AuCsBr₃ perovskite (space group I4/mmm, No. 139) by PBE0 → heat of formation -0.99 eV/atom
orthorhombic stannic sulfide (space group Pnnm) by r²SCAN+rVV10 → heat of formation -0.37 eV/atom; vs observed: SnS2 (berndtite, P-3m1): formation enthalpy = -36.7 kcal/mol, or -0.53 eV/atom
monoclinic titanium tritelluride (space group P2<sub>1</sub>/m), spin-paired calculation by r²SCAN+rVV10 → heat of formation -0.58 eV/atom
tetragonal CsInBr<sub>2</sub> (space group P4/mmm) by vdW-DF-cx → heat of formation -1.22 eV/atom
monoclinic ThWO<sub>4</sub>(TeO<sub>3</sub>) (space group P2<sub>1</sub>/c) by r²SCAN → heat of formation -2.53 eV/atom
NiHfS2Br2 (space group R-3m) by r²SCAN+rVV10 → heat of formation -1.25 eV/atom
Rb2CaNiH6 (space group Fm-3m) by r²SCAN → heat of formation -0.25 eV/atom
cubic MgCdGa (space group F-43m) by PBEsol → heat of formation -0.06 eV/atom
monoclinic Na<sub>3</sub>Ga<sub>5</sub>S<sub>6</sub> (space group C2/m) by r²SCAN → heat of formation -0.93 eV/atom
cubic La<sub>3</sub>Ge (space group Pm-3m) by r²SCAN → heat of formation -0.45 eV/atom
Chevrel phase LiMo<sub>6</sub>Se<sub>8</sub> by r²SCAN → heat of formation -0.69 eV/atom
orthorhombic BeB<sub>2</sub>S<sub>4</sub> (space group Pna2<sub>1</sub>) by r²SCAN → heat of formation -0.64 eV/atom